Relaxed structures from a DFT study of the etch step (*N)(*O)2Si(NH2) + HF(g) → (*N)(*O)2SiF + NH3(g) (HF replacing NH2, with a neighbouring group of the surface as the proton's relay) on amorphous Si2N2O with 1.7 NH2, 3.4 OH and 3.4 NH per nm²

They can include metastable forms, forms that only their symmetry keeps from distorting, and reference structures, such as a clean host or a free molecule. Many lattices were held, and may come from another functional. Learned potentials proposed many of the starting structures, and made any amorphous part.

A slab (1 F, 25 H, 38 N, 18 O and 35 Si atoms), relaxed in r2SCAN+rVV10 with the first 43 atoms held:
117
Lattice="10.922 0 0 0.0679 10.7905 0 0 0 27.5" pbc="T T F"
H 0.708 9.594 6
H 10.115 7.177 6.79
N 0.896 10.101 6.853
H 7.609 5.787 6.981
H 4.85 7.588 7.139
H 3.106 3.447 7.18
H 0.412 4.178 7.151
H 6.426 8.573 7.28
H 3.903 5.499 7.486
H 7.761 3.693 7.649
O 9.733 1.228 7.785
H 4.053 0.94 7.923
N 7.094 8.241 7.956
Si 10.594 10.637 7.956
N 2.712 3.195 8.079
Si 4.576 6.609 8.206
Si 7.427 6.565 8.23
Si 10.137 7.73 8.165
N 9.49 9.339 8.226
N 7.232 0.273 8.261
Si 1.631 9.395 8.302
H 3.095 9.39 8.338
N 7.762 3.069 8.437
Si 1.142 3.917 8.402
H 6.286 0.528 8.525
Si 8.35 1.501 8.583
N 0.922 7.84 8.628
Si 3.59 1.934 8.909
Si 7.85 9.495 8.861
N 6.018 6.035 9.082
N 8.939 6.819 9.06
N 0.775 10.541 9.269
N 3.588 7.161 9.469
O 0.424 2.97 9.571
N 1.164 5.246 9.554
Si 1.85 6.815 9.665
O 4.874 2.335 9.835
O 2.588 1.441 10.069
Si 8.107 3.356 10.133
N 8.503 1.684 10.305
N 9.365 4.446 10.44
Si 9.002 6.091 10.548
Si 0.161 4.258 10.594
Si 1.459 0.44 10.607
N 7.65 9.659 10.609
Si 6.165 5.467 10.73
N 6.687 3.829 10.953
Si 3.833 7.173 11.187
Si 7.762 0.538 11.253
Si 5.566 2.57 11.29
O 10.34 6.605 11.286
N 2.103 7.253 11.347
O 2.452 10.034 11.268
N 7.524 6.31 11.392
O 4.796 5.889 11.498
N 0.436 1.042 11.89
N 6.266 1.113 11.969
O 4.389 8.371 12.139
Si 1.805 8.778 12.061
N 0.133 9.105 12.052
O 4.591 3.369 12.292
N 0.416 4.019 12.324
Si 7.954 9.207 12.317
Si 10.423 7.64 12.544
N 8.795 10.727 12.532
Si 10.461 10.607 12.656
Si 0.834 2.424 12.873
Si 8.008 6.409 13.037
N 8.826 7.916 12.968
N 2.452 2.237 13.333
N 6.625 9.334 13.407
Si 5.922 0.184 13.451
Si 3.687 3.376 13.605
Si 10.738 5.079 13.716
N 0.365 6.746 13.696
N 2.304 8.682 13.713
Si 3.98 8.979 13.653
N 4.306 10.685 13.742
N 8.983 5.157 13.759
O 3.199 4.824 14.117
O 10.912 2.134 14.281
N 6.876 6.463 14.297
O 10.719 10.443 14.29
Si 3.257 1.134 14.406
O 6.596 0.991 14.714
Si 6.435 8.098 14.697
Si 1.378 7.666 14.771
N 4.387 2.416 14.868
O 6.883 3.67 14.87
Si 7.708 5.074 15.017
N 4.767 8.222 14.953
N 0.624 4.568 15.136
Si 0.357 0.84 15.192
Si 6.028 2.38 15.394
H 4.238 7.475 15.404
N 2.027 0.66 15.511
Si 2.253 5.009 15.469
H 10.749 9.034 15.468
H 0.302 3.734 15.598
N 2.358 6.681 15.777
O 0.503 8.486 15.89
O 7.358 8.486 16.003
H 2.293 10.695 16.162
H 7.141 9.345 16.38
H 3.479 3.497 16.534
H 9.666 0.295 16.599
O 10.441 0.87 16.616
N 8.109 5.346 16.625
O 2.782 4.141 16.731
H 2.203 6.911 16.755
H 8.419 6.277 16.873
N 6.127 2.367 17.082
H 8.582 4.634 17.165
H 9.803 2.149 17.346
H 6.938 2.73 17.562
H 5.608 1.722 17.655
F 9.285 2.847 17.745

A slab (1 F, 22 H, 37 N, 18 O and 35 Si atoms), relaxed in r2SCAN+rVV10 with the first 43 atoms held:
113
Lattice="10.922 0 0 0.0679 10.7905 0 0 0 27.5" pbc="T T F"
H 0.708 9.594 6
H 10.115 7.177 6.79
N 0.896 10.101 6.853
H 7.608 5.787 6.981
H 4.85 7.588 7.139
H 3.106 3.447 7.18
H 0.412 4.178 7.15
H 6.426 8.573 7.28
H 3.903 5.499 7.486
H 7.761 3.693 7.649
O 9.733 1.228 7.785
H 4.053 0.94 7.923
N 7.094 8.241 7.956
Si 10.594 10.637 7.956
N 2.712 3.195 8.079
Si 4.576 6.609 8.206
Si 7.427 6.565 8.23
Si 10.137 7.73 8.165
N 9.49 9.339 8.226
N 7.232 0.273 8.261
Si 1.631 9.395 8.302
H 3.095 9.39 8.338
N 7.762 3.068 8.436
Si 1.142 3.917 8.402
H 6.286 0.528 8.525
Si 8.35 1.5 8.583
N 0.922 7.84 8.628
Si 3.59 1.934 8.909
Si 7.85 9.495 8.861
N 6.018 6.035 9.082
N 8.939 6.819 9.06
N 0.775 10.541 9.269
N 3.588 7.161 9.469
O 0.424 2.97 9.571
N 1.164 5.246 9.554
Si 1.85 6.815 9.665
O 4.874 2.335 9.835
O 2.588 1.441 10.069
Si 8.107 3.356 10.133
N 8.503 1.684 10.304
N 9.365 4.446 10.44
Si 9.002 6.091 10.548
Si 0.161 4.258 10.594
Si 1.457 0.44 10.607
N 7.651 9.656 10.613
Si 6.161 5.465 10.728
N 6.686 3.827 10.955
Si 3.834 7.178 11.189
Si 7.765 0.535 11.252
Si 5.567 2.564 11.29
O 10.338 6.605 11.29
N 2.103 7.256 11.347
O 2.451 10.036 11.27
N 7.522 6.308 11.383
O 4.794 5.888 11.498
N 0.43 1.042 11.883
N 6.264 1.104 11.962
O 4.393 8.376 12.142
Si 1.804 8.781 12.066
N 0.132 9.107 12.064
O 4.605 3.358 12.313
N 0.419 4.018 12.323
Si 7.958 9.214 12.328
Si 10.421 7.641 12.549
N 8.798 10.732 12.533
Si 10.465 10.612 12.673
Si 0.826 2.415 12.87
Si 7.995 6.416 13.025
N 8.822 7.914 12.97
N 2.447 2.228 13.326
N 6.638 9.343 13.433
Si 5.926 0.184 13.453
Si 3.666 3.378 13.602
Si 10.748 5.077 13.707
N 0.364 6.744 13.698
N 2.306 8.685 13.717
Si 3.984 8.98 13.661
N 8.985 5.162 13.756
N 4.313 10.691 13.758
O 3.169 4.824 14.106
O 10.9 2.142 14.268
N 6.854 6.444 14.273
O 10.725 10.462 14.299
Si 3.239 1.127 14.416
O 6.613 1.05 14.676
Si 6.446 8.097 14.715
Si 1.371 7.678 14.775
N 4.351 2.434 14.893
O 6.781 3.748 14.936
N 4.774 8.213 14.949
Si 7.725 5.08 14.988
Si 0.329 0.865 15.23
N 0.601 4.576 15.154
Si 5.992 2.39 15.339
H 4.243 7.472 15.404
N 2.014 0.678 15.518
H 0.326 3.686 15.543
Si 2.24 5.018 15.472
H 10.769 9.091 15.503
N 2.346 6.686 15.779
O 0.485 8.475 15.893
O 7.364 8.496 16.005
H 2.289 10.775 16.23
H 3.344 3.399 16.498
H 7.763 7.74 16.457
N 8.305 5.345 16.56
H 9.568 0.722 16.683
O 10.507 0.932 16.663
O 2.798 4.165 16.731
H 9.29 5.553 16.673
H 2.218 6.929 16.757
F 6.148 2.257 16.914
H 7.957 4.801 17.336

A slab (1 F, 22 H, 37 N, 18 O and 35 Si atoms), relaxed in r2SCAN+rVV10 with the first 43 atoms held:
113
Lattice="10.922 0 0 0.0679 10.7905 0 0 0 27.5" pbc="T T F"
H 0.708 9.594 6
H 10.115 7.177 6.79
N 0.896 10.101 6.853
H 7.609 5.787 6.981
H 4.85 7.588 7.139
H 3.106 3.447 7.18
H 0.412 4.178 7.151
H 6.426 8.573 7.28
H 3.903 5.499 7.486
H 7.761 3.693 7.649
O 9.733 1.228 7.785
H 4.053 0.94 7.923
N 7.094 8.241 7.956
Si 10.594 10.637 7.956
N 2.712 3.195 8.079
Si 4.576 6.609 8.206
Si 7.427 6.565 8.23
Si 10.137 7.73 8.165
N 9.49 9.339 8.226
N 7.232 0.273 8.261
Si 1.631 9.395 8.302
H 3.095 9.39 8.338
N 7.762 3.069 8.437
Si 1.142 3.917 8.402
H 6.286 0.528 8.525
Si 8.35 1.501 8.583
N 0.922 7.84 8.628
Si 3.59 1.934 8.909
Si 7.85 9.495 8.861
N 6.018 6.035 9.082
N 8.939 6.819 9.06
N 0.775 10.541 9.269
N 3.588 7.161 9.469
O 0.424 2.97 9.571
N 1.164 5.246 9.554
Si 1.85 6.815 9.665
O 4.874 2.335 9.835
O 2.588 1.441 10.069
Si 8.107 3.356 10.133
N 8.503 1.684 10.305
N 9.365 4.446 10.44
Si 9.002 6.091 10.548
Si 0.161 4.258 10.594
Si 1.457 0.44 10.609
N 7.652 9.657 10.608
Si 6.164 5.466 10.729
N 6.687 3.828 10.954
Si 3.832 7.171 11.187
Si 7.768 0.536 11.252
Si 5.569 2.567 11.287
O 10.337 6.606 11.291
N 2.102 7.253 11.348
O 2.451 10.034 11.27
N 7.523 6.308 11.392
O 4.793 5.883 11.496
N 0.432 1.039 11.89
N 6.267 1.109 11.962
O 4.392 8.367 12.138
Si 1.804 8.779 12.066
N 0.134 9.108 12.07
O 4.601 3.361 12.301
N 0.415 4.02 12.324
Si 7.96 9.208 12.315
N 8.796 10.727 12.532
Si 10.423 7.641 12.552
Si 10.463 10.61 12.681
Si 0.824 2.419 12.873
Si 8.003 6.415 13.037
N 8.824 7.916 12.969
N 2.448 2.234 13.322
Si 5.918 0.169 13.431
N 6.627 9.33 13.401
Si 3.672 3.377 13.595
Si 10.741 5.077 13.717
N 0.361 6.747 13.707
N 2.31 8.676 13.717
Si 3.985 8.971 13.654
N 4.307 10.682 13.731
N 8.982 5.163 13.767
O 3.189 4.824 14.109
O 10.908 2.137 14.275
N 6.868 6.453 14.293
O 10.706 10.458 14.311
Si 3.243 1.121 14.392
O 6.597 0.987 14.695
Si 6.448 8.098 14.7
O 6.805 3.692 14.822
Si 1.378 7.669 14.779
N 4.363 2.419 14.873
Si 7.703 5.052 14.991
N 4.778 8.22 14.953
N 0.621 4.563 15.138
Si 0.335 0.855 15.223
Si 6.009 2.371 15.304
H 4.249 7.476 15.408
N 2.026 0.637 15.492
Si 2.248 5.006 15.467
H 0.287 3.729 15.594
H 10.764 9.061 15.559
N 2.361 6.675 15.779
O 0.533 8.487 15.917
O 7.403 8.471 15.976
H 2.287 10.617 16.075
H 7.452 9.405 16.206
H 3.388 3.405 16.473
O 10.447 0.909 16.626
N 8.183 5.14 16.595
O 2.794 4.131 16.721
H 2.21 6.91 16.756
F 6.174 2.297 16.883
H 8.619 5.967 16.971
H 7.823 4.517 17.299
H 0.018 1.141 17.415
